DFT results

| crystal | space group | method | result |
|---|---|---|---|
| MgCd3SeTeS2 | Amm2 | LDA | longitudinal speed of sound in a polycrystal 3.960 km/s; transverse speed of sound in a polycrystal 1.811 km/s; elastic Debye temperature 204.2 K |
| Co2PdSi2 | P4/mbm | GGA-PBEsol | bulk modulus 231 GPa |
| BaSrCaAs2 | Cmc21 | LC-ωPBE | theoretical smallest direct gap 6.381 eV |
| Hf2AgCu | P4/mmm | GGA-PBEsol | volume 17.5 Å³/atom |